DFT results

Q: What does RPBE + a Boltzmann size-effect model give for lutetium silicide (LuSi) (Cmcm, No. 63) (averaged over orientations, single crystal with fully diffuse surfaces) (remark: not checked against measurements; its bulk resistivity comes from a calculation that missed its lab check)?
A: The 295 K resistivity of a square nanowire, 5 nm × 5 nm cross-section is 96.2 μΩ cm, the 295 K resistivity of a square nanowire, 10 nm × 10 nm cross-section is 63.9 μΩ cm, the 295 K resistivity of a square nanowire, 20 nm × 20 nm cross-section is 47.7 μΩ cm and the 295 K resistivity of a square nanowire, 50 nm × 50 nm cross-section is 38.6 μΩ cm.